Compound	Symmetry	Method	Electron effective mass [m_e]
HgP2	P-3m1	r2SCAN+rVV10	0.12
CsPbNiF6	P312	r2SCAN+U	3.40